Calculated properties

1. Cs2SnICl5 (space group I4mm): rSCAN (remark: doubtful: it includes the strain energy of another functional's geometry) excess enthalpy over a mechanical mixture of Fm$\bar{3}$m Cs$_2$SnI$_6$ and Fm$\bar{3}$m Cs$_2$SnCl$_6$ 15.63 meV per atom
2. Cs2SnI4Cl2 (space group I4/mmm): DFT-PBE excess enthalpy over a mechanical mixture of Fm$\bar{3}$m Cs$_2$SnI$_6$ and Fm$\bar{3}$m Cs$_2$SnCl$_6$ 15.75 meV per atom